Computed values

Compound, Method, Remark, Result
"single In atom adsorbed at an A-type, square-microfaceted step of Pt(111)", transition-state theory on RPBE with PBEsol's prefactor, "the same calculation in r2SCAN+rVV10 missed its lab check on barriers; only a scale, as the barrier is under 3 kT", hop-over (roll-over) step-descent rate per path at 250 °C 1.4e+11 s⁻¹; hop-over (roll-over) step-descent rate per path at 400 °C 2.4e+11 s⁻¹
lone Co adatom at a step of Mo(110) whose edge runs along a close-packed row, transition-state theory on PBEsol with r²SCAN+rVV10's prefactor, the same calculation in r2SCAN+rVV10 missed its lab check on barriers; functionals disagree on its spin, hop-over (roll-over) step-descent rate per path at 25 °C 8.4e-07 s⁻¹; hop-over (roll-over) step-descent rate per path at 100 °C 0.0045 s⁻¹; hop-over (roll-over) step-descent rate per path at 250 °C 80 s⁻¹; hop-over (roll-over) step-descent rate per path at 400 °C 18000 s⁻¹
isolated Pt atom adsorbed at the B-type ledge of Hf(0001) (triangular microfacet geometry), transition-state theory on RPBE with PBEsol's prefactor, the same calculation in r2SCAN+rVV10 missed its lab check on barriers; the program warned about an electronic state, hop-over (roll-over) step-descent rate per path at 25 °C 4.3e-11 s⁻¹; hop-over (roll-over) step-descent rate per path at 100 °C 1.6e-06 s⁻¹; hop-over (roll-over) step-descent rate per path at 250 °C 0.25 s⁻¹; hop-over (roll-over) step-descent rate per path at 400 °C 200 s⁻¹
isolated Hf atom adsorbed at the B-type ledge of Ag(111) (triangular microfacet geometry), transition-state theory on RPBE with r²SCAN+rVV10's prefactor, "the same calculation in r2SCAN+rVV10 missed its lab check on barriers; the adatom is metastable, as it's lower once it enters or rearranges the surface", hop-over (roll-over) step-descent rate per path at 25 °C 0.51 s⁻¹; hop-over (roll-over) step-descent rate per path at 100 °C 160 s⁻¹; hop-over (roll-over) step-descent rate per path at 250 °C 110000 s⁻¹; hop-over (roll-over) step-descent rate per path at 400 °C 4e+06 s⁻¹